Simulation summary

According to MACE-MPA-0 (machine-learned potential), Y₅Ag [P4/mmm, #123] has a formation energy of -0.09 eV/atom.